DFT results

ordered Ge0.4Si0.6C (Imm2, No. 44), neutral carbon on the germanium site (next to 2 C), pure-element reservoirs, 50-atom supercell by PET-OMat-S (machine-learned potential) -> energy of formation 0.16 eV
Hf2PdGe2 (P4/mbm), Al substituting for Ge, 1 in 12 by r2SCAN+D3(BJ) -> ΔE_sub 0.16 eV
Ag2CuVTe4 (P-42m, No. 111), neutral copper on the silver site, pure-element reservoirs, 32-atom supercell by SevenNet-0 (machine-learned potential) -> energy of formation -0.29 eV
SrNiSi3 (I4mm), (100) surface, 10.4 Å film by HSE -> DOS within ~0.2 eV of EF 0.333 states/eV per atom
PoSe3(001) surface (Im-3m, No. 229), film thickness 8.8 Å by WC -> work function Φ 4.43 eV
Ti2Nb2In(110) surface (C2/m, No. 12), film thickness 12.7 Å by r²SCAN -> work function Φ 3.66 eV
zinc-blende BeTe, tin substituting for tellurium, 1 of 27 replaced by TASK -> total magnetization of the cell 1.978 μB, maximum site-projected spin moment 0.585 μB
Ir3Rh5(110) surface (P4/mmm, No. 123), film thickness 7.6 Å by HISS -> work function Φ 5.50 eV